Computed values

| Crystal | System | Theory | Remark | Result |
|---|---|---|---|---|
| a free-standing (111) film of 5 cation layers cut from polar orthorhombic (Pca21) HfO2 | polar axis c, with 1 HF taken up on each face per 45 Å² cell | r2SCAN+rVV10 | not checked against measurements; sensitive to the arrangement of H; the k-mesh can miss a band edge | ionisation energy (polarization's positive face) 5.55 eV; ionisation energy (polarization's negative face) 7.74 eV; electron affinity (polarization's positive face) 2.49 eV; electron affinity (polarization's negative face) 4.68 eV; theoretical band gap (counting any surface states) 3.06 eV |
| M-phase (P21/c) Hf0.5Zr0.5O2 (111) film with 3 layers of metal ions and vacuum on both sides | Hf planes alternating with Zr planes, H2O coverage: 4 per 49 Å² cell on each face | one-shot HSE06 on r2SCAN+rVV10 orbitals and geometries | not checked against measurements; sensitive to the arrangement of H; the k-mesh can miss a band edge | ionisation energy (face with the higher vacuum level) 7.18 eV; ionisation energy (face with the lower vacuum level) 7.07 eV; electron affinity (face with the higher vacuum level) 1.37 eV; electron affinity (face with the lower vacuum level) 1.26 eV; theoretical band gap (counting any surface states) 5.81 eV |
| M-phase (P21/c) ZrO2 (001) film with 6 layers of metal ions and vacuum on both sides | 1 × (2 N replacing 3 O) per surface in a 27 Å² cell | r2SCAN+rVV10 | the same calculation in HSE06 missed its lab check; the k-mesh can miss a band edge | ionisation energy (from the bulk band edge, mean of both faces) 7.90 eV |